Calculated properties

Task: estimate the DFT (r2SCAN) result for NiMnS2 (R-3m).
Answer: ΔH_f -0.6 eV/atom

Q: What does r2SCAN+rVV10 give for tetragonal lead titanium oxide (P4mm)?
A: The ΔH_f is -2.6 eV/atom.
Measurements on PbTiO3 (P4mm) find a formation enthalpy of -286.5 kcal/mol (distorted CaTiO3 type, 298 K).

Q: What does r2SCAN+rVV10 give for NiSO4·4H2O (P1)?
A: The ΔH_f is -1.2 eV/atom.
Experiment gives NiSO4(H2O)4 (P21/c) a formation enthalpy of -1.212 eV/atom (298 K).

Q: What does DFT (r2SCAN) give for CrSnF6 (P-1)?
A: The ΔH_f is -2.7 eV/atom.

Q: What does DFT (r2SCAN) give for TlIn5S8 (C2/m)?
A: The ΔH_f is -0.7 eV/atom.

Task: estimate the DFT-PBE result for Zr3Pd (Pm-3n).
Answer: ΔH_f -0.3 eV/atom

Task: estimate the r2SCAN+rVV10 result for Th(SeO3)2 (C2/c).
Answer: ΔH_f -2.0 eV/atom

Q: What does DFT (r2SCAN) give for Pd2AuSn6 (Immm)?
A: The ΔH_f is -0.2 eV/atom.

Task: estimate the DFT (r2SCAN) result for Mn3CP (I4/mcm).
Answer: ΔH_f -0.3 eV/atom

Q: What does DFT-PBE give for Ho3Pd4Ge4 (Immm)?
A: The ΔH_f is -0.9 eV/atom.

Task: estimate the DFT (r2SCAN) result for YCuSe2 (P3m1).
Answer: ΔH_f -1.4 eV/atom

Task: estimate the DFT-PBE result for KNa2BO3 (Pmmn).
Answer: ΔH_f -2.0 eV/atom

Q: What does DFT (r2SCAN) give for LuMn4Al8 (I4/mmm)?
A: The ΔH_f is -0.4 eV/atom.

Task: estimate the DFT (r2SCAN) result for LiNiSi (P4/nmm).
Answer: ΔH_f -0.4 eV/atom

Task: estimate the DFT-PBE result for K2CuVS4 (Fddd).
Answer: ΔH_f -1.0 eV/atom

Task: estimate the DFT (r2SCAN) result for Si3O4Br2Cl2 (I-4).
Answer: ΔH_f -2.2 eV/atom

Q: What does DFT (r2SCAN) give for YCoIn5 (P4/mmm)?
A: The ΔH_f is -0.3 eV/atom.

Task: estimate the DFT (r2SCAN) result for Lu2O2(SO3) (Cc).
Answer: ΔH_f -2.9 eV/atom

Task: estimate the r2SCAN+rVV10 result for Ca2FeO3Br (I4mm).
Answer: ΔH_f -2.5 eV/atom

Q: What does DFT (r2SCAN) give for BaAlF5 (Pnma)?
A: The ΔH_f is -4.1 eV/atom.

Q: What does DFT (r2SCAN) give for BaHgZn (P6_3/mmc) (treated as non-magnetic)?
A: The ΔH_f is -0.4 eV/atom.

Task: estimate the r2SCAN+rVV10 result for NaCl-type thallous iodide.
Answer: ΔH_f -0.7 eV/atom
Measurements on TlI (Cmcm) find a formation enthalpy of -31.1 kcal/mol (298 K).

Task: estimate the r2SCAN+U+rVV10 result for vanadium(II) iodide (Pbcn).
Answer: ΔH_f -0.7 eV/atom
In experiments on VI2 (CdI2 type, P-3m1), the formation enthalpy is -264 kJ/mol, or -0.912 eV/atom.

Task: estimate the DFT (r2SCAN) result for Rb3Mo7S14F3 (P-1).
Answer: ΔH_f -1.4 eV/atom

Q: What does r2SCAN+rVV10 give for KAg2LaTe4 (I4mm)?
A: The ΔH_f is -0.9 eV/atom.

Q: What does DFT-PBE give for Cr2Ru2C (P-3m1)?
A: The ΔH_f is 0.0 eV/atom.

Q: What does DFT (r2SCAN) give for Na3Fe2O6 (C2/m)?
A: The ΔH_f is -1.6 eV/atom.

Q: What does r2SCAN+U give for BaLuCuFeO5 (P4mm)?
A: The ΔH_f is -2.5 eV/atom.

Task: estimate the optB86b-vdW result for RaPbSe2 (Fm-3m).
Answer: ΔH_f -1.1 eV/atom

Task: estimate the DFT (r2SCAN) result for α-MgH2 (P42/mnm).
Answer: ΔH_f -0.3 eV/atom
Measurements on it find a formation enthalpy of -75.3 kJ/mol (rutile).

Task: estimate the DFT-PBE result for La2Cu11Ga6 (R-3m).
Answer: ΔH_f -0.2 eV/atom

Task: estimate the r2SCAN+rVV10 result for MnPtO4 (P1).
Answer: ΔH_f -1.3 eV/atom